cubic Si3Ge5 (space group #215), under biaxial strain of +0.5% in the (001) plane / CHGNet 0.3.0 (machine-learned potential) / energy relative to the unstrained cell: 0.055 meV/atom / mean in-plane stress, positive in tension: 0.048 GPa
monoclinic HfGeSi4N8 (space group #6), under biaxial strain of +1.2% in the (001) plane / GFN1-xTB (tight binding) / energy relative to the unstrained cell: 2.616 meV/atom / mean in-plane stress, positive in tension: 2.800 GPa
orthorhombic VCoSi (space group #62), under biaxial strain of +1.5% in the (001) plane / GGA-PBEsol / energy relative to the unstrained cell: 6.346 meV/atom / mean in-plane stress, positive in tension: 5.657 GPa
monoclinic InAlO3 (space group #8), under biaxial strain of -1% in the (010) plane / GGA-PBE / energy relative to the unstrained cell: 2.371 meV/atom / mean in-plane stress, positive in tension: -3.011 GPa